Calculated properties

the gas-phase ligand exchange Ti(CH3CH(CH3)O)4 + SiH2Cl2 → Ti(CH3CH(CH3)O)3Cl + SiH2ClOCH(CH3)2 | r2SCAN-D4//ωB97X-D3(BJ) (remark: not checked against measurements) | activation enthalpy at 298 K relative to the separated reactants on the singlet surface -1.8 kJ mol⁻¹
antipolar Pbca-HfO2 with 3.12% of the host cations replaced by magnesium and 6.25% by niobium, σ = 0, single SQS configuration, Hf29Nb2MgO64 | LDA (remark: not checked against measurements) | total energy difference with respect to the polar Pca2_1 polymorph -17.9 meV per formula unit
CH3CH2I* → CH3CHI* + H* on acac-precovered Rh(111) (1.9 acac/nm²), 1.57 nm² cell, acac: acetylacetonate | rev-vdW-DF2 (remark: this method missed its lab check on clean surfaces' barriers; any barrier to entering the layer is left out) | Ea,app (from the gas-phase reactant) -0.40 eV
GaN(0001) with three Cl for every four top Ga atoms, recoil ejection of Cl from the surface, 1.05 nm² slab at 0 K, Cl launched at 4.682 eV along the outward normal from 0.24 Å below the top atom, 2 bonds to substrate Ga, single run | r2SCAN molecular dynamics (remark: the fragment may still share charge with the slab where its flight was stopped) | max. Cl restoring force 2.17 eV/Å | Cl rise at F_max 0.60 Å | polar ejection angle θ as the Cl clears the surface 9 ° | kinetic energy of Cl parallel to the surface at the moment of escape 0.02 eV | total kinetic energy of the slab atoms at the moment the Cl comes clear 0.29 eV | maximum slab-atom displacement d_max as the Cl clears the surface 0.32 Å
CoAl (Pm-3m), in biaxial tension in (111), equal strains in the plane, free along its normal | r2SCAN (remark: run without spin, though a magnetic state lies lower at the highest stress) | average in-plane true stress at 0.8% biaxial strain 3.66 GPa | average in-plane true stress at 2% biaxial strain 8.70 GPa | average in-plane true stress at 4% biaxial strain 16.0 GPa | average in-plane true stress at 6% biaxial strain 21.9 GPa | average in-plane true stress at 8% biaxial strain 26.7 GPa | average in-plane true stress at 10% biaxial strain 30.4 GPa
tetragonal TiPbO3, As dopant on an O site (As_O), at the 1b Wyckoff position with 1 Ti nearest neighbours, average distance 1.76 Å | G₀W₀@r2SCAN + r2SCAN relaxation energies (remark: an unsure finite-size correction; the host's gap is unsure; not converged with the cell's size; not checked against measurements) | (7+/5+) defect level above the top of the valence band 0.50 eV
AlN(0001) with 3/4 ML of F (1 ML = one per top-layer Al atom), surface Al atom (bonded to 3 N, and to F of the adsorbate; 1.8 Å below the adsorbate-free surface's top heavy atom) beside intact adsorbed HF, at a coverage of 1.00/nm² | r2SCAN on r2SCAN+rVV10 geometries (remark: the slab has an unscreened polarization field; partly dissociated, with a bond stretched by over 18%; a bond of the surface opens) | Al Bader charge (ground state) 2.43 e | QTAIM charge of Al in the presence of the core hole, including the hole's charge 2.76 e
HF2⁻-mediated Si–N bond breaking with NH4⁺ participation in the SiCN model compound Si(CH3)(OH)2-NHSiH3 in water, with 3 extra water molecules treated explicitly, 1 mol L⁻¹ preassembled etchant, via an associative pathway | ωB97M-V/SMD//B3LYP-D4 (remark: this method missed its lab check; ωB97M-V's Si-N barriers are far below those from measured etch rates) | electronic part (gas phase) of the Gibbs activation barrier at 25 °C -1.9 kJ mol⁻¹ | contribution of implicit solvation to the free energy of activation at 25 °C -4.4 kJ mol⁻¹ | zero-point energy contribution to the Gibbs free energy of activation at 25 °C 8.7 kJ mol⁻¹ | thermal enthalpy term in the activation free energy at 25 °C -3.6 kJ mol⁻¹ | entropic contribution (−TΔS‡) to the Gibbs free energy of activation at 25 °C 62.4 kJ mol⁻¹